{"compound": "BaMg2Ti2O7", "space_group": "Imm2", "method": "r2SCAN shifted to the HSE06 gap", "index of refraction along a at a wavelength of 589 nm": 2.18, "refractive index n along [010] at λ = 589 nm": 2.11, "refractive index along the c axis at 589 nm": 2.13}